Computed values

EAM (force field) gives Fe4Co6Pd5Pt (P-1) a lowest Γ-point phonon frequency excluding acoustic modes (imaginary reported as negative) of 60.89 cm-1.

PET-OMat-S (machine-learned potential) predicts that Mg4SnS2Se3 (R-3m) has a lowest Γ-point phonon frequency excluding acoustic modes (imaginary reported as negative) of 51.96 cm-1.